Simulation summary

PBE+D3(BJ) gives a two-dimensional crystal of β-GaTe (2-layer) a cleavage energy of 0.32 J/m2.

DFT-PBE predicts that Ge-I (remark: doubtful) has a longitudinal sound velocity vl (polycrystalline) of 4.698 km s⁻¹, a transverse acoustic velocity vT in polycrystalline form of 2.776 km s⁻¹ and an elastic-constant Debye temperature TD of 318.1 K. In experiments on it, the longitudinal speed of sound is 5.5 km/s (single crystal), the transverse speed of sound is 3.1 km/s (293 K) and the Debye temperature is 370 K (diamond structure, approximate value).

optB88-vdW gives CuMnAl2 [P4/mmm] a calculated bandgap of 0.00 eV.

HSE06@PBE gives the (010) surface of GeSi2N4 [P21/m] (7.4 Å film) an EA of 4.38 eV.

DFT-PBEsol gives Zn5S2Te3 [R3m] a calculated smallest direct gap of 0.298 eV.

DFT-PBEsol gives a two-dimensional crystal of TiSSe [P6_3mc] (4-layer) (remark: doubtful) an IP of 5.88 eV.

DFT-PBE predicts that a (010)-oriented surface of PdBa2O3 [Immm] (slab thickness = 6.2 Å) has a surface energy of 0.86 J/m2.

DFT-r2SCAN gives a sheet of HfPtSSe3 [Cm] (1 layer) (remark: doubtful) an IP of 5.67 eV.

HSEsol predicts that cubic CaF2 has a calculated maximum gap around the Fermi energy of 9.681 eV and a calculated energy gap between occupied and unoccupied states of 9.681 eV. Experimentally, CaF2 (Fm-3m) has a band gap of 11.8 eV.

EAM (force field) gives a (001)-oriented surface of CuAl [C2/m] (slab thickness = 13.0 Å) a surface energy of 1.52 J/m2.

DFT-PBE predicts that Co3FeTi4 [Im-3m] has a volume of 13.2 Å³/atom.

DFT-PBE predicts that a (100)-oriented surface of PtTiSiGe [Pmn2_1] (slab thickness = 7.2 Å) has a work function Φ of 4.42 eV.